First-principles data

Crystal & Space group & System & Functional & Barrier for electrons from rutile TiO2 by HSE06 at the most stable face [eV] & Barrier for holes from rutile TiO2 by HSE06 [eV] & Limiting barrier from rutile TiO2 by HSE06 [eV] \\
\hline
Hf$_2$Br$_6$Cl & No. 12 & (010) surface plane, against: TiO2 & band alignment (HSE06, as a correction to r2SCAN+rVV10) & 0.61 & -2.88 & -2.88 \\